First-principles data

Calculations on La9Rh2Te7 [Immm] with r2SCAN+rVV10 yield a B0 of 55 GPa. Calculations on tritin tetraoxide [P42/mbc] with r2SCAN+rVV10 yield a B0 of 69 GPa.